Simulation summary

formula, space group, case, method, result
Sr3AsClBr2, P4/mmm, -1% biaxial strain in the (001) plane, TASK, m_e* 0.43 m₀
BeCdSnO4, I-4, -, GW (G0W0 from r2SCAN), calculated lowest direct band-gap energy E_dir 3.576 eV
In₃Se, I4/mmm, -, LDA, density of electronic states g(E) within roughly 0.2 eV on either side of the Fermi level 0.337 states/eV per atom
zinc blende BeS, -, -1% biaxial strain parallel to (001), r²SCAN, m_e* 0.36 m₀
CuAgC4N6, Amm2, +1% biaxial strain in the (001) plane, r²SCAN, mean atomic volume 14 Å3/atom
InAs, Fm-3m, on the lattice of InSb, WC, density of electronic states g(E) within roughly 0.2 eV on either side of the Fermi level 0.777 states/eV per atom; mean Fermi velocity ⟨v_F⟩ 7.297 10⁵ m/s
ScPdGa, P6₃/mmc, -, WC, calculated band gap E_g 0.0 eV
AgCu, P4/mmm, -, PET-OMAD-S (machine-learned potential), mean atomic volume 14 Å3/atom
CrFe3S4, P-43m, -, MACE-MPA-0 (machine-learned potential), arithmetic mean of the Voigt and Reuss shear moduli 12.82 GPa; polycrystalline Young's modulus (Hill) 34.97 GPa; c11 101.7 GPa; c12 13.33 GPa; c44 3.65 GPa; Poisson's ratio (Hill) 0.364
TlCaSbCl6, P312, -, B3PW91, calculated lowest direct band-gap energy E_dir 4.559 eV
ordered MgS₀.₂₅Se₀.₇₅, Amm2, +2.4% biaxial strain parallel to (001), HSE06, calculated lowest direct band-gap energy E_dir 3.504 eV; orientationally averaged effective hole mass (harmonic average) 0.619 m₀; E_strained − E_unstrained 4.117 meV/atom; mean in-plane stress σ_∥ (positive = tensile) 1.061 GPa
Cs₂AgBiCl₆ double perovskite, -, -, SCAN+rVV10, orientationally averaged effective hole mass (harmonic average) 0.455 m₀